amorphous InGaZnO4 of low density (5.24 g/cm³), O atom (bonded to 2 In and 2 Zn; 3.36 Å from the defect) at an O vacancy holding one H (charge -1; as H on metal; the missing O was bonded to 1 In and 2 Zn; nearest metals In at 1.7 Å, Zn at 1.8 Å, Zn at 1.9 Å, Zn at 2.5 Å and Zn at 3.2 Å) by r2SCAN (remark: such values missed their lab check; a learned potential made the glass; metals trap two of the electrons, and in HSE06 such forms are almost never as stable as charge +1) => quadrupole coupling C_Q of ¹⁷O 1.90 MHz, field-gradient asymmetry η 0.76
amorphous In-Ga-Zn oxide (In:Ga:Zn = 3:1:2), O atom (bonded to 2 In and 2 Zn; 3.73 Å from the defect) at interstitial H (charge -1; as a hydroxyl; nearest metals Zn at 2.3 Å, Zn at 2.5 Å, In at 2.8 Å, In at 2.8 Å and Zn at 2.9 Å) by HSE06 on r2SCAN geometries (remark: such values missed their lab check; a learned potential made the glass; it may ionize in a larger cell; metals trap two of the electrons, and in HSE06 such forms are almost never as stable as charge +1) => quadrupole coupling C_Q of ¹⁷O 1.88 MHz
amorphous InGaZnO_x (In/Ga/Zn molar ratio 1/1/2), O atom (bonded to 1 Ga and 2 Zn at 1.83 to 1.97 Å), pristine, quenched model 2 by r2SCAN with semicore states (remark: such values missed their lab check; a learned potential made the glass) => quadrupole coupling C_Q of ¹⁷O 5.18 MHz
amorphous In-Ga-Zn oxide (In:Ga:Zn = 4:1:1), O atom (bonded to 1 In, 1 Ga and 2 Zn; 3.35 Å from the defect) at an O vacancy (charge 0; the missing O was bonded to 3 In and 1 Zn; nearest metals In at 1.7 Å, In at 2.1 Å, Zn at 2.3 Å, In at 2.4 Å and Zn at 3.3 Å) by HSE06 on r2SCAN geometries (remark: such values missed their lab check; a learned potential made the glass; it may ionize in a larger cell) => quadrupole coupling C_Q of ¹⁷O 2.27 MHz